Within PBE0-D3(BJ)//ωB97X-D3(BJ), the gas-phase ion-pair formation e⁻ + SiMe(OSiH3) → SiMe⁺ + SiH3O⁻ + e⁻ (remark: not checked against measurements) is found to have a thermochemical threshold Eth(0 K) of 9.21 eV. Within RPBE//r²SCAN+rVV10, the removal of one surface atom as AsF3(g) on pristine GaAs(110) after adsorption of 2.2 HF/nm² (surface unit cell of 1.35 nm²) (remark: not checked against measurements; an upper bound) is found to have an E_removal (easiest site found, any ligands from the surface) of 3.34 eV. Within r²SCAN+rVV10 + harmonic transition-state theory on rescaled r²SCAN geometries and vibrations, O_i migration in Al3Sc (scandium trialuminide) (Pm-3m) (remark: not checked against measurements) is found to have a log₁₀ D (D in m²/s) at 100 °C of -13.6, a log₁₀ D (D in m²/s) at 400 °C of -10.3, a log₁₀ D (D in m²/s) at 800 °C of -8.9, a diffusion Ea (local Arrhenius slope, 400 °C) of 0.53 eV and a log₁₀[D₀/(m² s⁻¹)] at 400 °C of -6.3. the reaction between H3PO4 and Si(OSiH3)4 in aqueous solution giving Si(OSiH3)3(OP(O)(OH)2) and SiH3(OH) (undissociated species, c = 1 mol/L, pure H2O as implicit solvent only) was studied in LC-ωPBE-D3(BJ)/SMD//B3LYP-D4 (remark: checked against only a few measurements), where its ΔG at 25 °C equals 13.0 kJ/mol. Within r²SCAN with HSE06 band edges, Er on Cu's site in Cu2O (Pn-3m) (remark: a further charge may be stable) is found to have a highest stable charge state of 2 e and a minimum stable charge q_min of 0.00 e. Within ωB97X-D3(BJ), gaseous InHI2 (name: hydridodiiodoindium) is found to have a net Hirshfeld charge on the In atom of 0.45 e, a net Hirshfeld charge on the H atom of -0.10 e and a partial charge per I atom (Hirshfeld) of -0.17 e. HCl adsorbate on a hydroxylated Y2O3(111) surface (bixbyite structure) with a bridging OH coverage of 3.1 per nm² (coverage 0.52 per nm², reacted: split into Cl (on Y) and H (on O), 1 Cl-H bond opened) was studied in r²SCAN+rVV10 (remark: not checked against measurements; other products may be lower), where its ΔE_ads, reactive, from the gas phase (exothermic < 0) equals -2.88 eV. Be on a lattice site (Be_Rh) in face-centered cubic metallic rhodium was studied in RPBE (remark: the same calculation in PBEsol missed its lab check), where its elastic dipole P, with Pij = P δij (positive for expansion of the host) equals -6.0 eV. germanium-doped tetragonal-phase Hf0.5Zr0.5O2 (P42/nmc), doping level 6.25% of cation sites (Hf15Zr15Ge2O64 SQS supercell, one configuration, matched to the polar phase's (111) plane at +1% biaxial strain, own lowest-energy orientation) was studied in r²SCAN+rVV10 (remark: the tetragonal cell is distorted, and is tetragonal only on average), where its cell volume normalised by the number of cation sites equals 33.49 Å^3 and its mean in-plane stress (tensile positive) equals 0.4 GPa. the W interstitial defect inside an unsupported 2H-WSe2 monolayer with 4% in-plane biaxial tensile strain was studied in r²SCAN+rVV10 (remark: not checked against measurements), where its E_f(q = 0), μ_W = μ(bcc W) equals 3.27 eV, its formation energy of the neutral defect under W-rich conditions equals 3.27 eV and its formation energy of the neutral defect under Se-rich conditions equals 4.75 eV. Within r²SCAN+rVV10, the reaction Ge2H6(g) → GeH3* + GeH3* (dissociative adsorption) at two bonded surface atoms (bare Ge and bare Ge) on hydrogen-passivated silicon (110) surface outside the reaction site (surface cell area 1.25 nm²) (remark: this method missed its lab check on barriers) is found to have an activation barrier from the adsorbed state of 0.75 eV, a ΔE‡ measured from the infinitely separated reactants of 0.29 eV and a ΔE‡_overall, largest rise from any state to a subsequent one of 0.75 eV. The reaction O-H* + Ru(EtCp)2 → O-Ru(EtCp)* + EtCpH (Ru(EtCp)2 = bis(ethylcyclopentadienyl)ruthenium) at a full inhibitor layer of (dimethylamino)trimethylsilane (bound by SiMe3(NMe2) + H* → SiC3H9* + C2H7N; 3.4 per nm²), less one molecule per cell, on amorphous InGaZnO4 with 6.9 OH per nm² (1.16 nm² cell, gas at 10 Pa) was studied in transition-state theory on HSE06-D3(BJ)//r²SCAN+rVV10 (remark: not checked against measurements; one patch of a glass that a learned potential made; the slab has a lower form; with estimated vibrations), where its lg(r_net / s⁻¹) per site, competing pathways excluded, T = 150 °C equals -45.2, its lg(r_net / s⁻¹) per site, competing pathways excluded, T = 250 °C equals -36.9 and its lg(r_net / s⁻¹) per site, competing pathways excluded, T = 350 °C equals -31.2. Within PBE0-D3(BJ)//ωB97X-D3(BJ), the gas-phase dissociative electron attachment e⁻ + AlCl3(SMe2) → AlCl2(SMe2)⁻ (as loosely held pieces) + Cl (remark: not checked against measurements) is found to have a thermochemical threshold Eth(0 K) of 3.59 eV. Within HSE06 ΔSCF, a Si atom (bonded to 1 O at 1.64 Å, 2 N at 1.71 to 1.76 Å and 1 Si at 2.40 Å; bonded to the added O; 0.5 Å into the amorphous Si3N4 from the interface) at an N dangling bond (backed by two Si) with O in place of the N (charge 0; 0.6 Å into the amorphous Si3N4 from the interface) in a stack of Si3N4 on Si(001) (remark: atoms' shifts narrowly missed their lab check; one small model of the interface; the frozen core made Si's shifts 12% too large in test molecules; includes this model's interface dipole) is found to have a Si 2p binding energy minus its mean over interior atoms of the silicon without the defect of 1.85 eV. The reaction Mo(PhEt)2 → C16H19Mo* + H* (by C-H scission; Mo(PhEt)2 = bis(ethylbenzene)molybdenum) at a full inhibitor layer of aniline (bound by aniline → C6H6N* + ½ H2; 2.0 per nm²) on clean W(110) (1.48 nm² surface unit cell) was studied in optB88-vdW//r²SCAN+rVV10 (remark: not checked against measurements), where its Ea from the adsorbed state equals 0.55 eV. C at the N position (C_N) in cubic boron nitride (chemical potentials referenced to the elemental phases) was studied in rev-vdW-DF2 with HSE06 band edges (remark: not checked against measurements), where its formation energy ΔEf with the Fermi level at the center of the bandgap equals 3.10 eV and its ground-state defect charge for EF − EV = Eg/2 equals -1 e.